Calculated properties

- ZrTiCSe [P63mc]: r2SCAN meta-GGA 400–700 nm absorption cross section per volume of a sphere in water in the small-particle limit 18 μm²/μm³, 700–1350 nm absorption cross section per volume of a sphere in water in the small-particle limit 6.2 μm²/μm³
- HfInH [P-6m2]: r2SCAN meta-GGA 400–700 nm absorption cross section per volume of a sphere in water in the small-particle limit 13 μm²/μm³, 700–1350 nm absorption cross section per volume of a sphere in water in the small-particle limit 7.5 μm²/μm³
- La$_{4}$SiSe$_{2}$S [No. 10]: r²SCAN+rVV10 400–700 nm absorption cross section per volume of a sphere in water in the small-particle limit 18 μm²/μm³, 700–1350 nm absorption cross section per volume of a sphere in water in the small-particle limit 17 μm²/μm³
- Nb$_{6}$WIr [No. 38]: r2SCAN meta-GGA 400–700 nm absorption cross section per volume of a sphere in water in the small-particle limit 12 μm²/μm³, 700–1350 nm absorption cross section per volume of a sphere in water in the small-particle limit 2.9 μm²/μm³
- AuIr$_{5}$S$_{8}$ [No. 216]: r2SCAN meta-GGA 400–700 nm absorption cross section per volume of a sphere in water in the small-particle limit 10 μm²/μm³, 700–1350 nm absorption cross section per volume of a sphere in water in the small-particle limit 7.6 μm²/μm³
- Sr4MgFe3O12 [Im-3m]: r²SCAN+U 400–700 nm absorption cross section per volume of a sphere in water in the small-particle limit 15 μm²/μm³, 700–1350 nm absorption cross section per volume of a sphere in water in the small-particle limit 15 μm²/μm³
- WPd5Ag2 [I4/mmm]: r2SCAN meta-GGA 400–700 nm absorption cross section per volume of a sphere in water in the small-particle limit 10 μm²/μm³, 700–1350 nm absorption cross section per volume of a sphere in water in the small-particle limit 2.8 μm²/μm³
- Pd$_{3}$PtSn [No. 62]: r2SCAN meta-GGA 400–700 nm absorption cross section per volume of a sphere in water in the small-particle limit 16 μm²/μm³, 700–1350 nm absorption cross section per volume of a sphere in water in the small-particle limit 3.9 μm²/μm³
- SrCu$_{4}$Zn$_{4}$ [No. 87]: r2SCAN meta-GGA 400–700 nm absorption cross section per volume of a sphere in water in the small-particle limit 30 μm²/μm³, 700–1350 nm absorption cross section per volume of a sphere in water in the small-particle limit 3.1 μm²/μm³
- ZrTa2P [Cmcm]: r2SCAN meta-GGA 400–700 nm absorption cross section per volume of a sphere in water in the small-particle limit 12 μm²/μm³, 700–1350 nm absorption cross section per volume of a sphere in water in the small-particle limit 4.4 μm²/μm³
- Ca$_{2}$ScInO [No. 123]: r2SCAN meta-GGA 400–700 nm absorption cross section per volume of a sphere in water in the small-particle limit 21 μm²/μm³, 700–1350 nm absorption cross section per volume of a sphere in water in the small-particle limit 4.9 μm²/μm³
- Ti$_{3}$GeC [No. 63]: r2SCAN meta-GGA 400–700 nm absorption cross section per volume of a sphere in water in the small-particle limit 14 μm²/μm³, 700–1350 nm absorption cross section per volume of a sphere in water in the small-particle limit 6.0 μm²/μm³
- ZrTi$_{2}$Cu [No. 123]: r2SCAN meta-GGA 400–700 nm absorption cross section per volume of a sphere in water in the small-particle limit 16 μm²/μm³, 700–1350 nm absorption cross section per volume of a sphere in water in the small-particle limit 4.3 μm²/μm³
- LaPd$_{2}$Cu$_{3}$ [No. 65]: r2SCAN meta-GGA 400–700 nm absorption cross section per volume of a sphere in water in the small-particle limit 17 μm²/μm³, 700–1350 nm absorption cross section per volume of a sphere in water in the small-particle limit 4.6 μm²/μm³
- VNi$_{2}$P$_{2}$ [No. 164]: r2SCAN meta-GGA 400–700 nm absorption cross section per volume of a sphere in water in the small-particle limit 16 μm²/μm³, 700–1350 nm absorption cross section per volume of a sphere in water in the small-particle limit 5.8 μm²/μm³
- Ba6AsSe2Cl3 [C2/m]: r²SCAN+rVV10 400–700 nm absorption cross section per volume of a sphere in water in the small-particle limit 6.6 μm²/μm³, 700–1350 nm absorption cross section per volume of a sphere in water in the small-particle limit 29 μm²/μm³
- Pd$_{15}$Cu$_{4}$Ag [No. 123]: r2SCAN meta-GGA 400–700 nm absorption cross section per volume of a sphere in water in the small-particle limit 17 μm²/μm³, 700–1350 nm absorption cross section per volume of a sphere in water in the small-particle limit 3.6 μm²/μm³
- V$_{8}$N [No. 136]: r2SCAN meta-GGA 400–700 nm absorption cross section per volume of a sphere in water in the small-particle limit 10 μm²/μm³, 700–1350 nm absorption cross section per volume of a sphere in water in the small-particle limit 4.2 μm²/μm³
- LaNi$_{6}$Sn$_{6}$ [No. 71]: r2SCAN meta-GGA 400–700 nm absorption cross section per volume of a sphere in water in the small-particle limit 13 μm²/μm³, 700–1350 nm absorption cross section per volume of a sphere in water in the small-particle limit 5.5 μm²/μm³
- Ag$_{4}$Au$_{3}$In$_{2}$ [No. 2]: r2SCAN meta-GGA 400–700 nm absorption cross section per volume of a sphere in water in the small-particle limit 18 μm²/μm³, 700–1350 nm absorption cross section per volume of a sphere in water in the small-particle limit 2.2 μm²/μm³
- FeAu$_{5}$ [No. 189]: r2SCAN meta-GGA 400–700 nm absorption cross section per volume of a sphere in water in the small-particle limit 21 μm²/μm³, 700–1350 nm absorption cross section per volume of a sphere in water in the small-particle limit 4.4 μm²/μm³
- Ni$_{3}$PtZn$_{4}$ [No. 47]: r2SCAN meta-GGA 400–700 nm absorption cross section per volume of a sphere in water in the small-particle limit 22 μm²/μm³, 700–1350 nm absorption cross section per volume of a sphere in water in the small-particle limit 5.2 μm²/μm³
- CaSn$_{4}$ [No. 63]: r2SCAN meta-GGA 400–700 nm absorption cross section per volume of a sphere in water in the small-particle limit 11 μm²/μm³, 700–1350 nm absorption cross section per volume of a sphere in water in the small-particle limit 2.4 μm²/μm³
- LaPtCuGe$_{2}$ [No. 129]: r2SCAN meta-GGA 400–700 nm absorption cross section per volume of a sphere in water in the small-particle limit 18 μm²/μm³, 700–1350 nm absorption cross section per volume of a sphere in water in the small-particle limit 7.9 μm²/μm³
- PtAu2Zn7 [P3m1]: r2SCAN meta-GGA 400–700 nm absorption cross section per volume of a sphere in water in the small-particle limit 22 μm²/μm³, 700–1350 nm absorption cross section per volume of a sphere in water in the small-particle limit 1.5 μm²/μm³
- pyrochlore Lu$_{2}$Ir$_{2}$O$_{7}$: r2SCAN meta-GGA 400–700 nm absorption cross section per volume of a sphere in water in the small-particle limit 0.92 μm²/μm³, 700–1350 nm absorption cross section per volume of a sphere in water in the small-particle limit 13 μm²/μm³
- TaPd2Au6 [C2/m]: r2SCAN meta-GGA 400–700 nm absorption cross section per volume of a sphere in water in the small-particle limit 10 μm²/μm³, 700–1350 nm absorption cross section per volume of a sphere in water in the small-particle limit 4.6 μm²/μm³
- Ba$_{2}$Cu$_{6}$P$_{3}$ [No. 189]: r2SCAN meta-GGA 400–700 nm absorption cross section per volume of a sphere in water in the small-particle limit 17 μm²/μm³, 700–1350 nm absorption cross section per volume of a sphere in water in the small-particle limit 4.4 μm²/μm³
- ordered SnSe$_{0.8}$S$_{0.2}$ [No. 139]: r²SCAN+rVV10 400–700 nm absorption cross section per volume of a sphere in water in the small-particle limit 8.5 μm²/μm³, 700–1350 nm absorption cross section per volume of a sphere in water in the small-particle limit 2.2 μm²/μm³
- HfZr2AuN [P4/mmm]: r2SCAN meta-GGA 400–700 nm absorption cross section per volume of a sphere in water in the small-particle limit 13 μm²/μm³, 700–1350 nm absorption cross section per volume of a sphere in water in the small-particle limit 5.2 μm²/μm³
- Zr$_{2}$CuAs [No. 11]: r2SCAN meta-GGA 400–700 nm absorption cross section per volume of a sphere in water in the small-particle limit 13 μm²/μm³, 700–1350 nm absorption cross section per volume of a sphere in water in the small-particle limit 7.4 μm²/μm³
- Ti$_{2}$Zn [No. 63]: r2SCAN meta-GGA 400–700 nm absorption cross section per volume of a sphere in water in the small-particle limit 15 μm²/μm³, 700–1350 nm absorption cross section per volume of a sphere in water in the small-particle limit 4.4 μm²/μm³